With HSE, we obtain for a vanadium dopant on a Sb site in orthorhombic Sb2Se3 (Pnma) (Wyckoff position 4c, coordinated by 5 Se at an average distance of 2.84 Å) (remark: this method missed its lab check on levels) a ZPL position for electron capture by a center of charge 0 of 0.76 eV, a reorganisation energy λ for electron capture by a centre of charge 0 of 0.45 eV, an average vibrational quantum for electron capture by a centre of charge 0 of 22 meV, a Huang–Rhys factor S (lower bound, electron capture, q = 0) of 20.3 and a classical energy barrier to non-radiative electron capture by the defect in charge state 0 of 0.05 eV.

With r2SCAN with HSE06 band edges, we obtain for interstitial Fe in WO3 (P21/c) (remark: a lower state may be missing; a charge may not be stable) a ZPL position for electron capture by a center of charge +4 of 2.26 eV and a reorganisation energy λ for electron capture by a centre of charge +4 of 1.80 eV.

With HSE, we obtain for interstitial Mo in Al7BN8 (Cm) (an ordered alloy) (remark: a lower state may be missing; this method missed its lab check on levels) a ZPL position for electron capture by a center of charge +1 of 2.76 eV, a reorganisation energy λ for electron capture by a centre of charge +1 of 0.78 eV, an average vibrational quantum for electron capture by a centre of charge +1 of 106 meV, a Huang–Rhys factor S (lower bound, electron capture, q = +1) of 7.3, a classical energy barrier to non-radiative electron capture by the defect in charge state +1 of 1.27 eV and a free-to-bound emission peak (radiative electron capture, initial q = +1) of 1.99 eV.

Calculations on a Ni dopant on a Mg site in MgSe8Zn7 (F-43m) (alloy with an ordered atomic arrangement) with HSE (remark: this method missed its lab check on levels) yield a zero-phonon line for hole capture in charge state -1 of 1.95 eV, a Franck–Condon relaxation energy on hole trapping by the -1 charge state of 0.21 eV, an average phonon energy for hole capture in charge state -1 of 24 meV, a lower limit of the Huang-Rhys parameter for hole capture at q = -1 of 8.8, a classical barrier height Eb for nonradiative h⁺ capture at q = -1 of 3.59 eV and a vertical emission energy for radiative hole capture by the -1 state of 1.74 eV.

With HSE, we obtain for Cr in an interstitial position in cubic Dy2O3 (remark: a lower state may be missing; this method missed its lab check on levels) a zero-phonon line for hole capture in charge state +2 of 2.86 eV, a Franck–Condon relaxation energy on hole trapping by the +2 charge state of 1.75 eV, an average phonon energy for hole capture in charge state +2 of 49 meV, a lower limit of the Huang-Rhys parameter for hole capture at q = +2 of 35.4, a classical barrier height Eb for nonradiative h⁺ capture at q = +2 of 0.18 eV and a vertical emission energy for radiative hole capture by the +2 state of 1.11 eV.

With r2SCAN with HSE06 band edges, we obtain for an Au dopant on an Y site in Al3N4Y (Cm) (alloy with an ordered atomic arrangement) a ZPL position for electron capture by a center of charge 0 of 1.96 eV, a reorganisation energy λ for electron capture by a centre of charge 0 of 0.63 eV, an average vibrational quantum for electron capture by a centre of charge 0 of 60 meV, a classical energy barrier to non-radiative electron capture by the defect in charge state 0 of 0.71 eV and a free-to-bound emission linewidth at room temperature (electron capture in charge state 0) of 0.50 eV.

Calculations on an Ag dopant on a Zr site in HfO4Zr (P-1) (alloy with an ordered atomic arrangement) with DD-RSH-CAM yield a zero-phonon line for hole capture in charge state -3 of 3.45 eV, a Franck–Condon relaxation energy on hole trapping by the -3 charge state of 1.22 eV, an average phonon energy for hole capture in charge state -3 of 59 meV, a lower limit of the Huang-Rhys parameter for hole capture at q = -3 of 20.7, a classical barrier height Eb for nonradiative h⁺ capture at q = -3 of 1.02 eV and a vertical emission energy for radiative hole capture by the -3 state of 2.23 eV.

With DD-RSH-CAM, we obtain for a Ca dopant on an Al site in Al7N8Sc (Cm) (alloy with ordered site occupancy, 2a crystallographic site with 4 adjacent nitrogen atoms, 1.91 Å away on average) (remark: this method missed its lab check on levels) a ZPL position for electron capture by a center of charge 0 of 4.36 eV, a reorganisation energy λ for electron capture by a centre of charge 0 of 0.86 eV, an average vibrational quantum for electron capture by a centre of charge 0 of 75 meV, a Huang–Rhys factor S (lower bound, electron capture, q = 0) of 11.4, a classical energy barrier to non-radiative electron capture by the defect in charge state 0 of 3.54 eV and a free-to-bound emission peak (radiative electron capture, initial q = 0) of 3.49 eV.

With DD-RSH-CAM, we obtain for a Ni dopant on a Mo site in molybdenite (MoS2) (P63/mmc) (remark: a lower state may be missing; this method missed its lab check on levels) a ZPL position for electron capture by a center of charge 0 of 1.02 eV, a reorganisation energy λ for electron capture by a centre of charge 0 of 0.03 eV, a free-to-bound emission peak (radiative electron capture, initial q = 0) of 0.99 eV and a free-to-bound emission linewidth at room temperature (electron capture in charge state 0) of 0.09 eV.

With DD-RSH-CAM, we obtain for Ni on Si's site in Si2CN4 (Aea2) (remark: this method missed its lab check on levels) a ZPL position for electron capture by a center of charge -1 of 4.39 eV, a reorganisation energy λ for electron capture by a centre of charge -1 of 1.01 eV, an average vibrational quantum for electron capture by a centre of charge -1 of 112 meV, a classical energy barrier to non-radiative electron capture by the defect in charge state -1 of 2.83 eV, a free-to-bound emission peak (radiative electron capture, initial q = -1) of 3.38 eV and a free-to-bound emission linewidth at room temperature (electron capture in charge state -1) of 0.80 eV.

With r2SCAN with HSE06 band edges, we obtain for a Nb dopant on an Y site in YAG (Al5O12Y3) a ZPL position for electron capture by a center of charge +2 of 3.42 eV, a reorganisation energy λ for electron capture by a centre of charge +2 of 0.92 eV, an average vibrational quantum for electron capture by a centre of charge +2 of 80 meV, a Huang–Rhys factor S (lower bound, electron capture, q = +2) of 11.6, a classical energy barrier to non-radiative electron capture by the defect in charge state +2 of 1.70 eV and a free-to-bound emission linewidth at room temperature (electron capture in charge state +2) of 0.67 eV.

Calculations on a W dopant on an Al site in AlGa3P4 (P-43m) (alloy with an ordered atomic arrangement) with HSE yield a zero-phonon line for hole capture in charge state 0 of 1.18 eV, a Franck–Condon relaxation energy on hole trapping by the 0 charge state of 0.08 eV, a vertical emission energy for radiative hole capture by the 0 state of 1.09 eV and an emission bandwidth at room temperature for hole capture by a center of charge 0 of 0.15 eV.

With DD-RSH-CAM, we obtain for Co in an interstitial position in luzonite AlAs4Ga3 (alloy with an ordered atomic arrangement) (remark: a lower state may be missing; this method missed its lab check on levels) a ZPL position for electron capture by a center of charge +2 of 1.54 eV, a reorganisation energy λ for electron capture by a centre of charge +2 of 0.45 eV, a free-to-bound emission peak (radiative electron capture, initial q = +2) of 1.09 eV and a free-to-bound emission linewidth at room temperature (electron capture in charge state +2) of 0.36 eV.

With DD-RSH-CAM, we obtain for Li on Al's site in InAl7N8 (Cm) (an ordered alloy, on the 2a site with 4 N neighbours at a mean 1.91 Å) (remark: a lower state may be missing) a ZPL position for electron capture by a center of charge -1 of 2.94 eV, a reorganisation energy λ for electron capture by a centre of charge -1 of 0.88 eV, an average vibrational quantum for electron capture by a centre of charge -1 of 74 meV, a Huang–Rhys factor S (lower bound, electron capture, q = -1) of 11.9, a classical energy barrier to non-radiative electron capture by the defect in charge state -1 of 1.22 eV and a free-to-bound emission peak (radiative electron capture, initial q = -1) of 2.07 eV.

Calculations on Mo on In's site in InAl3P4 (P-43m) (an ordered alloy) with r2SCAN with HSE06 band edges yield a zero-phonon line for hole capture in charge state 0 of 1.51 eV, a Franck–Condon relaxation energy on hole trapping by the 0 charge state of 0.22 eV, an average phonon energy for hole capture in charge state 0 of 39 meV, a lower limit of the Huang-Rhys parameter for hole capture at q = 0 of 5.7, a classical barrier height Eb for nonradiative h⁺ capture at q = 0 of 1.90 eV and an emission bandwidth at room temperature for hole capture by a center of charge 0 of 0.27 eV.

Calculations on a Ni dopant on a Cd site in wurtzite CdSe (P63mc) with r2SCAN+rVV10 with HSE06 band edges (remark: this method missed its lab check on levels) yield a ZPL position for electron capture by a center of charge +1 of 1.33 eV, a reorganisation energy λ for electron capture by a centre of charge +1 of 0.23 eV, an average vibrational quantum for electron capture by a centre of charge +1 of 20 meV, a Huang–Rhys factor S (lower bound, electron capture, q = +1) of 11.6, a classical energy barrier to non-radiative electron capture by the defect in charge state +1 of 1.30 eV and a free-to-bound emission linewidth at room temperature (electron capture in charge state +1) of 0.26 eV.

With HSE, we obtain for Mn in an interstitial position in zinc-blende SeZn (remark: a lower state may be missing; this method missed its lab check on levels) a zero-phonon line for hole capture in charge state +1 of 2.02 eV, a Franck–Condon relaxation energy on hole trapping by the +1 charge state of 0.97 eV, an average phonon energy for hole capture in charge state +1 of 20 meV, a lower limit of the Huang-Rhys parameter for hole capture at q = +1 of 47.5, a classical barrier height Eb for nonradiative h⁺ capture at q = +1 of 0.29 eV and a vertical emission energy for radiative hole capture by the +1 state of 1.05 eV.

With DD-RSH-CAM, we obtain for an Au dopant on a Mg site in MgSe2Zn (P-4m2) (alloy with an ordered atomic arrangement) (remark: a lower state may be missing; this method missed its lab check on levels) a ZPL position for electron capture by a center of charge 0 of 2.36 eV, a reorganisation energy λ for electron capture by a centre of charge 0 of 0.28 eV, an average vibrational quantum for electron capture by a centre of charge 0 of 28 meV, a Huang–Rhys factor S (lower bound, electron capture, q = 0) of 9.9, a classical energy barrier to non-radiative electron capture by the defect in charge state 0 of 3.89 eV and a free-to-bound emission peak (radiative electron capture, initial q = 0) of 2.08 eV.

Calculations on a Fe dopant on a Ga site in Al3GaP4 (P-43m) (alloy with an ordered atomic arrangement) with r2SCAN with HSE06 band edges (remark: this method missed its lab check on levels) yield a zero-phonon line for hole capture in charge state -1 of 1.38 eV, a Franck–Condon relaxation energy on hole trapping by the -1 charge state of 0.10 eV and an emission bandwidth at room temperature for hole capture by a center of charge -1 of 0.17 eV.

With DD-RSH-CAM, we obtain for interstitial N in cubic Sc2O3 (Ia-3) (remark: a lower state may be missing; this method missed its lab check on levels) a zero-phonon line for hole capture in charge state -1 of 3.88 eV, a Franck–Condon relaxation energy on hole trapping by the -1 charge state of 1.45 eV, an average phonon energy for hole capture in charge state -1 of 92 meV, a lower limit of the Huang-Rhys parameter for hole capture at q = -1 of 15.7, a classical barrier height Eb for nonradiative h⁺ capture at q = -1 of 1.02 eV and a vertical emission energy for radiative hole capture by the -1 state of 2.43 eV.

Calculations on Sn on S's site in Zn4SeS3 (P-43m) (an ordered alloy) with HSE yield a ZPL position for electron capture by a center of charge +1 of 1.71 eV, a reorganisation energy λ for electron capture by a centre of charge +1 of 0.55 eV, an average vibrational quantum for electron capture by a centre of charge +1 of 21 meV, a Huang–Rhys factor S (lower bound, electron capture, q = +1) of 26.5, a classical energy barrier to non-radiative electron capture by the defect in charge state +1 of 0.60 eV and a free-to-bound emission peak (radiative electron capture, initial q = +1) of 1.16 eV.

With r2SCAN with HSE06 band edges, we obtain for Au in an interstitial position in rutile F2Mg (remark: a lower state may be missing) a zero-phonon line for hole capture in charge state -1 of 5.65 eV, a Franck–Condon relaxation energy on hole trapping by the -1 charge state of 1.83 eV and an emission bandwidth at room temperature for hole capture by a center of charge -1 of 0.81 eV.

Calculations on a W dopant on a Ge site in Ge4S3Se (P-1) (alloy with ordered site occupancy, 2i crystallographic site with 3 adjacent sulfur atoms, 2.44 Å away on average) with r2SCAN+rVV10 with HSE06 band edges yield a zero-phonon line for hole capture in charge state -1 of 0.93 eV, a Franck–Condon relaxation energy on hole trapping by the -1 charge state of 0.25 eV, an average phonon energy for hole capture in charge state -1 of 26 meV, a lower limit of the Huang-Rhys parameter for hole capture at q = -1 of 9.8, a classical barrier height Eb for nonradiative h⁺ capture at q = -1 of 0.46 eV and an emission bandwidth at room temperature for hole capture by a center of charge -1 of 0.28 eV.

With r2SCAN with HSE06 band edges, we obtain for a Cd dopant on an Y site in rhombohedral FOY (R-3m) (remark: a charge may not be stable; this method missed its lab check on levels) a ZPL position for electron capture by a center of charge 0 of 5.40 eV, a reorganisation energy λ for electron capture by a centre of charge 0 of 1.13 eV, an average vibrational quantum for electron capture by a centre of charge 0 of 48 meV, a Huang–Rhys factor S (lower bound, electron capture, q = 0) of 23.3, a classical energy barrier to non-radiative electron capture by the defect in charge state 0 of 4.04 eV and a free-to-bound emission linewidth at room temperature (electron capture in charge state 0) of 0.64 eV.